First-principles data

According to DD-PBE0 on HSE06 geometries, N on O's site next to a vacancy of Ga in beta-Ga2O3 [C2/m] (charge +3, spin 1/2, on the Ga site with 4 O at a mean 1.84 Å and the O site with 3 Ga at a mean 1.91 Å, about Cs symmetry, nucleus: Ga with 5 O at 1.89 to 2.05 Å, 3.52 Å from the atom with the most spin, mean of 2 alike) (remark: the isotropic part lacks core polarization) has an isotropic hyperfine parameter a(⁶⁹Ga) of 6.78 MHz and a ⁶⁹Ga anisotropic hyperfine parameter b (A∥ = a + 2b) of 1.37 MHz. At the HSE06 level, antisite Ga on the Zn sublattice complexed with an O interstitial in monoclinic indium gallium zinc oxide [No. 10] (Ga and Zn ordered in rows, charge 0, spin 1/2, about C1 symmetry, nucleus: Ga with 5 O at 1.82 to 2.25 Å, 4.21 Å from the atom with the most spin) (remark: this charge is never the stable one; the isotropic part lacks core polarization) shows an isotropic hyperfine parameter a(⁶⁹Ga) of 19.1 MHz and a ⁶⁹Ga anisotropic hyperfine parameter b (A∥ = a + 2b) of 2.29 MHz. At the DD-PBE0 on HSE06 geometries level, Si replacing Ga complexed with a Ga monovacancy in wurtzite gallium(III) nitride [No. 186] (charge +1, spin 3/2, about C1 symmetry, nucleus: Ga with 4 N at 1.93 to 1.94 Å, 1.93 Å from the atom with the most spin) (remark: a state with opposed spins is lower; the ground state is unsure; the isotropic part lacks core polarization) shows an isotropic hyperfine parameter a(⁶⁹Ga) of -34.3 MHz and a ⁶⁹Ga anisotropic hyperfine parameter b (A∥ = a + 2b) of -0.47 MHz. At the r2SCAN on HSE06 geometries level, N replacing As complexed with an As monovacancy in cubic gallium(III) arsenide (charge 0, spin 1/2, about C1 symmetry, nucleus: Ga with 4 As at 2.45 to 2.46 Å, 4.09 Å from the atom with the most spin) (remark: this charge is never the stable one; the isotropic part lacks core polarization; in a test radical the isotropic part was over 25% off the all-electron value) shows an isotropic hyperfine parameter a(⁶⁹Ga) of 89.4 MHz and a ⁶⁹Ga anisotropic hyperfine parameter b (A∥ = a + 2b) of 5.32 MHz. At the HSE06 level, a Ga monovacancy in zinc blende gallium(III) phosphide [No. 216] (charge 0, spin 3/2, about Td symmetry, nucleus: Ga with 4 P at 2.36 Å, 7.16 Å from the atom with the most spin, mean of 4 alike) (remark: the isotropic part lacks core polarization) shows an isotropic hyperfine parameter a(⁶⁹Ga) of -0.74 MHz and a ⁶⁹Ga anisotropic hyperfine parameter b (A∥ = a + 2b) of 0.02 MHz.